Sr6Mg2N (space group Fm-3m, No. 225)
functional: r²SCAN
mean atomic volume: 37.6 Å^3/atom

AuZn12Ga6 (space group R-3, No. 148)
functional: r²SCAN
principal component of the electric field gradient at the gallium site: 5.06 ×10²¹ V/m²
asymmetry parameter of the electric field gradient at Ga: 0.49
unsigned quadrupole coupling constant (QCC) of Ga: 20.9 MHz
highest nuclear quadrupole resonance frequency of gallium: 10.9 MHz